Calculated properties

[SevenNet-0 (machine-learned potential)] HfTi2Nb2N5 [R3m, No. 160]: C44 = 149.5 GPa, ν (Hill average) = 0.346, longitudinal sound velocity vl (polycrystalline) = 6.900 km s⁻¹, shear sound speed (polycrystalline) = 3.345 km s⁻¹, Debye temperature derived from elastic moduli = 509.0 K
[PBE+D3] tsumoite (BiTe): C44 = 31.97 GPa, ν (Hill average) = 0.232
[PET-OMat-S (machine-learned potential)] Ga3B2N5 [I-4m2, No. 119]: C44 = 161.0 GPa, ν (Hill average) = 0.242, empirical Vickers hardness estimate = 21.18 GPa, longitudinal sound velocity vl (polycrystalline) = 8.701 km s⁻¹, shear sound speed (polycrystalline) = 5.075 km s⁻¹, Debye temperature derived from elastic moduli = 800.6 K
[PET-OMat-S (machine-learned potential)] ZrCrN2 [P4/mmm, No. 123]: C44 = 101.2 GPa, ν (Hill average) = 0.242, longitudinal sound velocity vl (polycrystalline) = 7.526 km s⁻¹, shear sound speed (polycrystalline) = 4.391 km s⁻¹, Debye temperature derived from elastic moduli = 653.8 K
[PET-MAD-S 1.6 (machine-learned potential)] InGaAlAs3 [P3m1, No. 156]: C44 = 28.36 GPa
[EAM (force field)] Fe2Pt3Ni3 [P-4m2, No. 115]: C44 = 85.82 GPa, ν (Hill average) = 0.375, longitudinal sound velocity vl (polycrystalline) = 4.226 km s⁻¹, shear sound speed (polycrystalline) = 1.888 km s⁻¹, Debye temperature derived from elastic moduli = 275.6 K
[PET-MAD-S 1.6 (machine-learned potential)] AgBaGaF6 [P312, No. 149]: C44 = 24.89 GPa
[SevenNet-0 (machine-learned potential)] TiZr2SiO8 [I-4]: C44 = 38.79 GPa, ν (Hill average) = 0.388, longitudinal sound velocity vl (polycrystalline) = 7.188 km s⁻¹, shear sound speed (polycrystalline) = 3.076 km s⁻¹, Debye temperature derived from elastic moduli = 471.2 K
[PET-OMAD-S (machine-learned potential)] Zr2In3Al3 [P-4m2, No. 115]: C44 = 48.41 GPa
[MACE-MPA-0 (machine-learned potential)] Na3H6AsO7 [R3, No. 146]: C44 = 22.07 GPa, ν (Hill average) = 0.283, longitudinal sound velocity vl (polycrystalline) = 5.197 km s⁻¹, shear sound speed (polycrystalline) = 2.858 km s⁻¹, Debye temperature derived from elastic moduli = 439.9 K
[LAK] fcc Pt: C44 = 35.06 GPa, ν (Hill average) = 0.424, longitudinal sound velocity vl (polycrystalline) = 3.539 km s⁻¹, shear sound speed (polycrystalline) = 1.283 km s⁻¹, Debye temperature derived from elastic moduli = 172.0 K; vs measured: C44 = 76.5 GPa (fcc), Poisson's ratio = 0.39 (298 K, annealed), longitudinal speed of sound = 4.15 km/s, transverse speed of sound = 1730 m/s (293 K), Debye temperature = 240 K (calorimetric, low-temperature limit)
[MACE-MPA-0 (machine-learned potential)] Ga5NP4 [R3m, No. 160]: C44 = 37.20 GPa, ν (Hill average) = 0.295, empirical Vickers hardness estimate = 5.894 GPa, longitudinal sound velocity vl (polycrystalline) = 5.616 km s⁻¹, shear sound speed (polycrystalline) = 3.030 km s⁻¹, Debye temperature derived from elastic moduli = 377.4 K
[PET-MAD-S 1.6+D3(BJ) (machine-learned potential)] InGaAlN3 [P3m1, No. 156]: C44 = 70.30 GPa, ν (Hill average) = 0.291, empirical Vickers hardness estimate = 13.20 GPa, longitudinal sound velocity vl (polycrystalline) = 7.214 km s⁻¹, shear sound speed (polycrystalline) = 3.914 km s⁻¹, Debye temperature derived from elastic moduli = 563.3 K
[PET-OMat-S (machine-learned potential)] CoNi2Al [R3m, No. 160]: C44 = 73.07 GPa, ν (Hill average) = 0.299, longitudinal sound velocity vl (polycrystalline) = 6.012 km s⁻¹, shear sound speed (polycrystalline) = 3.220 km s⁻¹, Debye temperature derived from elastic moduli = 473.9 K
[PET-MAD-S 1.6+D3(BJ) (machine-learned potential)] InGa3Te4 [P3m1, No. 156]: C44 = 10.43 GPa, ν (Hill average) = 0.246
[MACE-MPA-0 (machine-learned potential)] HfNbN2 [P-6m2, No. 187]: C44 = 97.99 GPa, ν (Hill average) = 0.287, longitudinal sound velocity vl (polycrystalline) = 6.759 km s⁻¹, shear sound speed (polycrystalline) = 3.694 km s⁻¹, Debye temperature derived from elastic moduli = 545.6 K
[DFT (PBEsol)] AgLi7O4 [R-3m, No. 166]: C44 = 5.53 GPa
[PET-MAD-S 1.6 (machine-learned potential)] CdPbBi2 [P-4m2, No. 115] (remark: doubtful: it relaxed to a cell whose proportions differ from the given one's by over 8%): C44 = 16.14 GPa, ν (Hill average) = 0.397
[MACE-MPA-0 (machine-learned potential)] GaScO3 [R3, No. 146]: C44 = 49.96 GPa, ν (Hill average) = 0.282, longitudinal sound velocity vl (polycrystalline) = 7.087 km s⁻¹, shear sound speed (polycrystalline) = 3.905 km s⁻¹, Debye temperature derived from elastic moduli = 575.1 K
[optB88-vdW] GeSSe [P3m1]: C44 = 9.08 GPa, ν (Hill average) = 0.278
[PET-OMat-S (machine-learned potential)] MoSiC2 [P3m1, No. 156]: C44 = 49.16 GPa
[SevenNet-l3i5 (machine-learned potential)] Sr2HfPbO6 [P4/mmm]: C44 = 56.04 GPa
[GFN1-xTB (tight binding)] Bi6TeSe5 [P3m1, No. 156]: C44 = 25.13 GPa, ν (Hill average) = 0.351
[PET-OMAD-S (machine-learned potential)] MgCd5S3Se3 [P3m1]: C44 = 13.37 GPa